{"compound": "IrAgCu3", "space_group": "Cm", "method": "r2SCAN meta-GGA", "formation energy [eV per atom]": 0.1}
{"compound": "AgPd₂Hf", "space_group": "#123", "method": "DFT (PBEsol)", "formation energy [eV per atom]": -0.5}
{"compound": "Mo₂SSe₃", "space_group": "#12", "method": "BEEF-vdW", "formation energy [eV per atom]": -0.7}
{"compound": "GaInSe₂", "space_group": "#160", "method": "PET-OMAD-S (machine-learned potential)", "formation energy [eV per atom]": -0.4}
{"compound": "GaInCu₂S₄", "space_group": "#121", "method": "PBEsol+D3(BJ)", "remark": "doubtful: it includes the strain energy of another functional's geometry", "formation energy [eV per atom]": -0.6}
{"compound": "GaSc₂P", "space_group": "#63", "method": "HSE06 hybrid DFT", "formation energy [eV per atom]": -1.2}
{"compound": "Zr₂P₂O", "space_group": "#12", "method": "AM05", "formation energy [eV per atom]": -1.7}
{"compound": "AlGa3N2P2", "space_group": "P3m1", "method": "DFT-LDA", "formation energy [eV per atom]": -0.5}
{"compound": "AuCaO₂", "space_group": "#12", "method": "rVV10", "formation energy [eV per atom]": -1.8}
{"compound": "CuNb", "space_group": "#194", "method": "DFT (PBEsol)", "formation energy [eV per atom]": 0.6}
{"compound": "TiCd₆O₈", "space_group": "#225", "method": "MS0", "formation energy [eV per atom]": -1.5}
{"compound": "ScRbC₂S₆", "space_group": "#148", "method": "DFT (PBEsol)", "formation energy [eV per atom]": -0.5}
{"compound": "Cu₂PtTi", "space_group": "#139", "method": "DFT (PBEsol)", "formation energy [eV per atom]": -0.4}
{"compound": "Hf₃S₄Te₂", "space_group": "#156", "method": "DFT-LDA", "remark": "doubtful: it includes the strain energy of another functional's geometry", "formation energy [eV per atom]": -1.4}
{"compound": "AlSc₂La₂N₅", "space_group": "#160", "method": "r2SCAN meta-GGA", "formation energy [eV per atom]": -1.5}
{"compound": "GaY₂", "space_group": "#140", "method": "TM", "remark": "doubtful: it includes the strain energy of another functional's geometry", "formation energy [eV per atom]": -0.5}
{"compound": "LaScPt2Zn", "space_group": "I-4m2", "method": "PET-OMAD-S (machine-learned potential)", "formation energy [eV per atom]": -1.0}
{"compound": "In2Ga4AsP3Sb2", "space_group": "C2", "method": "PET-OMAD-S (machine-learned potential)", "formation energy [eV per atom]": -0.2}
{"compound": "AgBa₂O₄", "space_group": "#139", "method": "DFT-LDA", "formation energy [eV per atom]": -2.0}
{"compound": "LiNaAlGaS4", "space_group": "I-4", "method": "revTPSS", "formation energy [eV per atom]": -1.1}
{"compound": "SnRhZrLi", "space_group": "#216", "method": "DFT-LDA", "formation energy [eV per atom]": -0.8}
{"compound": "Li₆SbAs", "space_group": "#129", "system": "SL with (m, n) = (2, 2)", "method": "DFT (PBEsol)", "formation energy [eV per atom]": -0.7}
{"compound": "Au₂RhY", "space_group": "#139", "method": "DFT (PBEsol)", "formation energy [eV per atom]": -0.7}
{"compound": "Ga₄AlAsBi₄", "space_group": "#160", "method": "DFT (PBEsol)", "formation energy [eV per atom]": 0.0}
{"compound": "Au2HgGeTe4", "space_group": "I-42m", "method": "mBEEF", "formation energy [eV per atom]": -0.2}
{"compound": "MoCr₃W₂", "space_group": "#38", "method": "r²SCAN+rVV10", "formation energy [eV per atom]": 0.2}
{"compound": "AlGa₇", "space_group": "#225", "method": "HSE06 hybrid DFT", "remark": "doubtful: it includes the strain energy of another functional's geometry", "formation energy [eV per atom]": 0.1}
{"compound": "WMoIrPt", "space_group": "Pmmm", "method": "optPBE-vdW", "formation energy [eV per atom]": -0.3}
{"compound": "Al₂BeTe₃Se", "space_group": "#1", "method": "OFR2", "formation energy [eV per atom]": -0.6}
{"compound": "Zn₂Cd₂MgO₅", "space_group": "#44", "method": "MACE-MPA-0+D3(BJ) (machine-learned potential)", "formation energy [eV per atom]": -1.6}
{"compound": "NbTaSnS₆", "space_group": "#8", "method": "DFT-LDA", "remark": "doubtful: it includes the strain energy of another functional's geometry", "formation energy [eV per atom]": -0.8}
{"compound": "Zn₃HgSe₂Te₂", "space_group": "#6", "method": "HSE06 hybrid DFT", "formation energy [eV per atom]": -0.6}